Simulation summary

When the reaction CHCHCCH* → CHCCHC* + H* on Ru(10-15) is calculated with RPBE//rev-vdW-DF2 (remark: not checked against measurements), the ΔE of reaction with adsorbates at infinite separation is -0.20 eV. When a metal with a share of the trapped electrons at interstitial H (charge -1; with two electrons trapped on metals) in non-crystalline Ga-Zn oxide of metal composition Ga:Zn = 5:1 is calculated with r2SCAN ΔSCF (remark: not checked against measurements; a learned potential made the glass; without the cell's charged background, about 0.2 eV higher per unit of positive charge; some sites may ionize in a larger cell; some sites include a lasting rearrangement of the glass; most sites are probably less stable than at charge +1), the Ga 2p core-level shift (CLS) averaged over 12 Ga sites and referenced to the mean Ga binding energy in the defect-free film is -0.57 eV, the min. ΔBE(Ga 2p) (12 Ga sites, vs. mean Ga BE of the defect-free film) is -1.01 eV and the highest Ga 2p core-level shift among 12 Ga sites, relative to the mean Ga 2p binding energy of the defect-free film is 0.06 eV. We ran r2SCAN with a full core hole on an O atom (neighbours Ga at 2.00 Å (which has 5 O), Zn at 2.10 Å (5 O), In at 2.11 Å (5 O), In at 2.12 Å (5 O)) in amorphous In-Ga-Zn oxide (In:Ga:Zn = 1:2:1) (defect-free, quenched sample 2, 1 eV broadening, energy scale calibrated to ZnO's measured peak) (remark: not checked against measurements; a learned potential made the glass) and found that its O K-edge XANES peak height (absolute cross section, peak 1 of 4) is 0.77 Mb, its X-ray absorption cross-section σ at the 2nd of 4 O K-edge peaks is 0.87 Mb, its O K-edge XANES intensity at the top of peak 3 of 4 (as a cross section) is 0.69 Mb and its O K-edge NEXAFS peak height (absolute cross section, 4th of 4 peaks) is 0.45 Mb. When a Ge dangling bond back-bonded to three Ge atoms near the GeO<sub>2</sub>/Ge(001) interface (model 2) (0.2 Å into the Ge from interface 2, total charge 0, reaction: Ge• + H2 → Ge-H + H) is calculated with r2SCAN+rVV10 (remark: one path at one site in one model; the released atom ends up bonded, not free; not checked against measurements), the E<sub>a</sub>,fwd is 1.41 eV, the reverse reaction barrier is 1.25 eV and the reaction energy ΔE<sub>r</sub> (E<sub>FS</sub> − E<sub>IS</sub>) is 0.16 eV.